monoclinic C2 P1 Se3 Y6 (space group #12) | DFT (r2SCAN) | C46 -5.8 GPa
tetragonal In3 La1 (space group #139) | DFT (r2SCAN) | In 5p electron count per atom (filled states) 1.8 | EF-referenced center of mass of the occupied In 5p partial DOS -2.35 eV
orthorhombic Al1 In2 Ni6 Sn3 (space group #25) | DFT (r2SCAN) | CIELAB lightness L* 76 | CIELAB red-green coordinate a* 7 | b* value 13 | colour coordinate C* (CIELAB) 15
triclinic C₁₂H₉Cl₄NO (space group #2) | r²SCAN+rVV10 | average partial charge on carbon by Bader partitioning 0.12 e | average partial charge on hydrogen by Bader partitioning 0.22 e | average partial charge on oxygen by Bader partitioning -1.23 e | average partial charge on nitrogen by Bader partitioning -1.22 e | average partial charge on chlorine by Bader partitioning -0.23 e